Calculations on SrAgCd (Imm2) with r2SCAN yield a density ρ of 6.24 g/cm³, an energy relative to competing phases of 10 meV/atom, a cohesion energy of 2.24 eV/atom and a D(E_F) of 0.57 per eV per atom.
Calculations on cubic GaHgMg2 (Fm-3m) with r2SCAN yield a density ρ of 6.74 g/cm³, an energy relative to competing phases of 39 meV/atom, a cohesion energy of 1.84 eV/atom and a D(E_F) of 0.34 per eV per atom.
With r²SCAN+rVV10, we obtain for orthorhombic FeReP (Pnma) a density ρ of 13.09 g/cm³, an energy relative to competing phases of 42 meV/atom, a cohesion energy of 5.78 eV/atom and a D(E_F) of 0.27 per eV per atom.
Calculations on Nb4CuGe3 (I4/mcm) with r2SCAN yield a density ρ of 8.53 g/cm³, an energy relative to competing phases of 33 meV/atom, a cohesion energy of 5.59 eV/atom and a D(E_F) of 0.42 per eV per atom.